* 3C-SiC (F-43m, no. 216), F(C) defect, charge +1, F relaxed off the site, no free-carrier scattering, 1e20 defects/cm³: r²SCAN + T-matrix and Boltzmann transport (remark: this method missed its lab check on dopants that give free carriers; its structure depends on the supercell's size) mean rate of pure mass-difference scattering of phonons by defects at 2 THz 0.0041 ns⁻¹, mean rate of pure mass-difference scattering of phonons by defects at 3 THz 0.022 ns⁻¹, mean rate of pure mass-difference scattering of phonons by defects at 4 THz 0.075 ns⁻¹, mean rate of pure mass-difference scattering of phonons by defects at 6 THz 0.48 ns⁻¹, mean rate of pure mass-difference scattering of phonons by defects at 8 THz 2.3 ns⁻¹, mean rate of pure mass-difference scattering of phonons by defects at 12 THz 2.6 ns⁻¹
* C (Fd-3m, no. 227), Li(C) defect, neutral, 3 unpaired electrons, 1e20 defects/cm³: r²SCAN + T-matrix and Boltzmann transport (remark: this method missed its lab check; leaves out scattering by the defect's spin or reorientation; rough, as an atom is too loosely held to be harmonic) mean rate of pure mass-difference scattering of phonons by defects at 4 THz 0.0074 ns⁻¹, mean rate of pure mass-difference scattering of phonons by defects at 6 THz 0.038 ns⁻¹, mean rate of pure mass-difference scattering of phonons by defects at 8 THz 0.12 ns⁻¹, mean rate of pure mass-difference scattering of phonons by defects at 12 THz 0.66 ns⁻¹, mean rate of pure mass-difference scattering of phonons by defects at 16 THz 2.7 ns⁻¹, mean rate of pure mass-difference scattering of phonons by defects at 24 THz 14 ns⁻¹
* bixbyite In2O3 (Ia-3, no. 206), Sb(In) defect, S6-symmetric In site, charge +2, no free-carrier scattering, 1e20 defects/cm³: HSE06 (partly with r²SCAN force constants) + T-matrix and Boltzmann transport (remark: the same calculation in r2SCAN missed its lab check on dopants that give free carriers) mean rate of pure mass-difference scattering of phonons by defects at 0.5 THz 5.4e-05 ns⁻¹, mean rate of pure mass-difference scattering of phonons by defects at 1 THz 0.00089 ns⁻¹, mean rate of pure mass-difference scattering of phonons by defects at 1.5 THz 0.0050 ns⁻¹, mean rate of pure mass-difference scattering of phonons by defects at 2 THz 0.020 ns⁻¹, mean rate of pure mass-difference scattering of phonons by defects at 3 THz 0.37 ns⁻¹, mean rate of pure mass-difference scattering of phonons by defects at 4 THz 0.34 ns⁻¹
* diamond cubic Si, S(Si) defect, charge +1, 1 unpaired electron, no free-carrier scattering, 1e20 defects/cm³: HSE06 (partly with r²SCAN force constants) + T-matrix and Boltzmann transport (remark: the same calculation in r2SCAN missed its lab check on dopants that give free carriers; leaves out scattering by the defect's spin or reorientation; from a small supercell, whose images affect the defect strongly) mean rate of pure mass-difference scattering of phonons by defects at 1 THz 0.00052 ns⁻¹, mean rate of pure mass-difference scattering of phonons by defects at 1.5 THz 0.0029 ns⁻¹, mean rate of pure mass-difference scattering of phonons by defects at 2 THz 0.010 ns⁻¹, mean rate of pure mass-difference scattering of phonons by defects at 3 THz 0.087 ns⁻¹, mean rate of pure mass-difference scattering of phonons by defects at 4 THz 0.63 ns⁻¹, mean rate of pure mass-difference scattering of phonons by defects at 6 THz 0.98 ns⁻¹
* zinc-blende GaSb, F(Sb) defect, neutral, F relaxed off the site, like an interstitial beside a vacancy, 1e20 defects/cm³: HSE06 (partly with r²SCAN force constants) + T-matrix and Boltzmann transport (remark: the same calculation in r2SCAN missed its lab check; from a small supercell, whose images affect the defect strongly) mean rate of pure mass-difference scattering of phonons by defects at 0.5 THz 0.033 ns⁻¹, mean rate of pure mass-difference scattering of phonons by defects at 1 THz 0.57 ns⁻¹, mean rate of pure mass-difference scattering of phonons by defects at 1.5 THz 4.8 ns⁻¹, mean rate of pure mass-difference scattering of phonons by defects at 2 THz 22 ns⁻¹, mean rate of pure mass-difference scattering of phonons by defects at 3 THz 51 ns⁻¹
* alpha-Ga2O3 (R-3c), Sn on Ga's site, charge +1, no free-carrier scattering, 1e20 defects/cm³: HSE06 (partly with r²SCAN force constants) + T-matrix and Boltzmann transport (remark: the same calculation in r2SCAN missed its lab check on dopants that give free carriers) mean rate of pure mass-difference scattering of phonons by defects at 1.5 THz 0.15 ns⁻¹, mean rate of pure mass-difference scattering of phonons by defects at 2 THz 0.60 ns⁻¹, mean rate of pure mass-difference scattering of phonons by defects at 3 THz 7.8 ns⁻¹, mean rate of pure mass-difference scattering of phonons by defects at 4 THz 30 ns⁻¹, mean rate of pure mass-difference scattering of phonons by defects at 6 THz 22 ns⁻¹, mean rate of pure mass-difference scattering of phonons by defects at 8 THz 22 ns⁻¹
* ZnInGaO4 (R3m, no. 160), Nb(Ga) defect, ordered model, charge +2, no free-carrier scattering, 1e20 defects/cm³: HSE06 (partly with r²SCAN force constants) + T-matrix and Boltzmann transport (remark: the same calculation in r2SCAN missed its lab check on dopants that give free carriers; the real, disordered material conducts heat much less well) mean rate of pure mass-difference scattering of phonons by defects at 0.5 THz 0.00059 ns⁻¹, mean rate of pure mass-difference scattering of phonons by defects at 1 THz 0.0095 ns⁻¹, mean rate of pure mass-difference scattering of phonons by defects at 1.5 THz 0.052 ns⁻¹, mean rate of pure mass-difference scattering of phonons by defects at 2 THz 0.17 ns⁻¹, mean rate of pure mass-difference scattering of phonons by defects at 3 THz 0.30 ns⁻¹, mean rate of pure mass-difference scattering of phonons by defects at 4 THz 3.8 ns⁻¹
* zinc-blende AlAs, P(Al) defect, neutral, 1e20 defects/cm³: HSE06 (partly with r²SCAN force constants) + T-matrix and Boltzmann transport (remark: the same calculation in r2SCAN missed its lab check; from a small supercell, whose images affect the defect strongly; the force constants are rough) mean rate of pure mass-difference scattering of phonons by defects at 0.5 THz 4.5e-05 ns⁻¹, mean rate of pure mass-difference scattering of phonons by defects at 1 THz 0.00081 ns⁻¹, mean rate of pure mass-difference scattering of phonons by defects at 1.5 THz 0.0051 ns⁻¹, mean rate of pure mass-difference scattering of phonons by defects at 2 THz 0.024 ns⁻¹, mean rate of pure mass-difference scattering of phonons by defects at 3 THz 0.26 ns⁻¹, mean rate of pure mass-difference scattering of phonons by defects at 4 THz 0.22 ns⁻¹
* wurtzite GaN (P6_3mc, no. 186), Hg(Ga) defect, charge -1, no free-carrier scattering, 1e20 defects/cm³: PBEsol (partly with r²SCAN force constants) + T-matrix and Boltzmann transport (remark: the same calculation in r2SCAN missed its lab check on dopants that give free carriers; from a small supercell, whose images affect the defect strongly) mean rate of pure mass-difference scattering of phonons by defects at 1 THz 0.20 ns⁻¹, mean rate of pure mass-difference scattering of phonons by defects at 1.5 THz 1.3 ns⁻¹, mean rate of pure mass-difference scattering of phonons by defects at 2 THz 6.4 ns⁻¹, mean rate of pure mass-difference scattering of phonons by defects at 3 THz 140 ns⁻¹, mean rate of pure mass-difference scattering of phonons by defects at 4 THz 58 ns⁻¹, mean rate of pure mass-difference scattering of phonons by defects at 6 THz 32 ns⁻¹
* BN (F-43m), C on B's site, charge +1, no free-carrier scattering, 1e20 defects/cm³: r²SCAN + T-matrix and Boltzmann transport (remark: this method missed its lab check on dopants that give free carriers) mean rate of pure mass-difference scattering of phonons by defects at 3 THz 0.00020 ns⁻¹, mean rate of pure mass-difference scattering of phonons by defects at 4 THz 0.00067 ns⁻¹, mean rate of pure mass-difference scattering of phonons by defects at 6 THz 0.0036 ns⁻¹, mean rate of pure mass-difference scattering of phonons by defects at 8 THz 0.013 ns⁻¹, mean rate of pure mass-difference scattering of phonons by defects at 12 THz 0.090 ns⁻¹, mean rate of pure mass-difference scattering of phonons by defects at 16 THz 0.48 ns⁻¹
* cubic GaP, Zr(Ga) defect, charge +1, no free-carrier scattering, 1e20 defects/cm³: r²SCAN + T-matrix and Boltzmann transport (remark: this method missed its lab check on dopants that give free carriers) mean rate of pure mass-difference scattering of phonons by defects at 0.5 THz 0.00088 ns⁻¹, mean rate of pure mass-difference scattering of phonons by defects at 1 THz 0.017 ns⁻¹, mean rate of pure mass-difference scattering of phonons by defects at 1.5 THz 0.12 ns⁻¹, mean rate of pure mass-difference scattering of phonons by defects at 2 THz 0.66 ns⁻¹, mean rate of pure mass-difference scattering of phonons by defects at 3 THz 9.6 ns⁻¹
* zinc-blende InP (F-43m, no. 216), Sc(In) defect, neutral, 1e20 defects/cm³: HSE06 (partly with r²SCAN force constants) + T-matrix and Boltzmann transport (remark: the same calculation in r2SCAN missed its lab check) mean rate of pure mass-difference scattering of phonons by defects at 0.5 THz 0.016 ns⁻¹, mean rate of pure mass-difference scattering of phonons by defects at 1 THz 0.30 ns⁻¹, mean rate of pure mass-difference scattering of phonons by defects at 1.5 THz 2.1 ns⁻¹, mean rate of pure mass-difference scattering of phonons by defects at 2 THz 11 ns⁻¹, mean rate of pure mass-difference scattering of phonons by defects at 3 THz 67 ns⁻¹
* cubic BAs (F-43m), Ni on B's site, charge -1, 2 unpaired electrons, no free-carrier scattering, 1e20 defects/cm³: PBEsol (partly with r²SCAN force constants) + T-matrix and Boltzmann transport (remark: the same calculation in r2SCAN missed its lab check on dopants that give free carriers; leaves out scattering by the defect's spin or reorientation; from a small supercell, whose images affect the defect strongly; sensitive to a small gap between the defect's levels) mean rate of pure mass-difference scattering of phonons by defects at 1.5 THz 0.11 ns⁻¹, mean rate of pure mass-difference scattering of phonons by defects at 2 THz 0.41 ns⁻¹, mean rate of pure mass-difference scattering of phonons by defects at 3 THz 3.5 ns⁻¹, mean rate of pure mass-difference scattering of phonons by defects at 4 THz 24 ns⁻¹, mean rate of pure mass-difference scattering of phonons by defects at 6 THz 14 ns⁻¹, mean rate of pure mass-difference scattering of phonons by defects at 8 THz 6.4 ns⁻¹
* alpha-BeO, P(Be) defect, charge +3, no free-carrier scattering, 1e20 defects/cm³: r²SCAN + T-matrix and Boltzmann transport (remark: this method missed its lab check on dopants that give free carriers) mean rate of pure mass-difference scattering of phonons by defects at 3 THz 0.34 ns⁻¹, mean rate of pure mass-difference scattering of phonons by defects at 4 THz 1.3 ns⁻¹, mean rate of pure mass-difference scattering of phonons by defects at 6 THz 12 ns⁻¹, mean rate of pure mass-difference scattering of phonons by defects at 8 THz 90 ns⁻¹, mean rate of pure mass-difference scattering of phonons by defects at 12 THz 53 ns⁻¹, mean rate of pure mass-difference scattering of phonons by defects at 16 THz 76 ns⁻¹
* diamond-cubic Ge, Pd(Ge) defect, neutral, 1e20 defects/cm³: r²SCAN + T-matrix and Boltzmann transport (remark: this method missed its lab check; the change in the bonds probably reaches beyond the atoms calculated; rough, as its electronic state depends on the k-points; rough, as an atom is too loosely held to be harmonic; rough, as its distortion may be an artifact of one k-point) mean rate of pure mass-difference scattering of phonons by defects at 0.5 THz 0.0024 ns⁻¹, mean rate of pure mass-difference scattering of phonons by defects at 1 THz 0.047 ns⁻¹, mean rate of pure mass-difference scattering of phonons by defects at 1.5 THz 0.39 ns⁻¹, mean rate of pure mass-difference scattering of phonons by defects at 2 THz 3.9 ns⁻¹, mean rate of pure mass-difference scattering of phonons by defects at 3 THz 5.0 ns⁻¹, mean rate of pure mass-difference scattering of phonons by defects at 4 THz 1.8 ns⁻¹
* AlSb (F-43m), Sn on Al's site, charge +1, no free-carrier scattering, 1e20 defects/cm³: HSE06 (partly with r²SCAN force constants) + T-matrix and Boltzmann transport (remark: the same calculation in r2SCAN missed its lab check on dopants that give free carriers) mean rate of pure mass-difference scattering of phonons by defects at 0.5 THz 0.038 ns⁻¹, mean rate of pure mass-difference scattering of phonons by defects at 1 THz 1.0 ns⁻¹, mean rate of pure mass-difference scattering of phonons by defects at 1.5 THz 20 ns⁻¹, mean rate of pure mass-difference scattering of phonons by defects at 2 THz 36 ns⁻¹, mean rate of pure mass-difference scattering of phonons by defects at 3 THz 17 ns⁻¹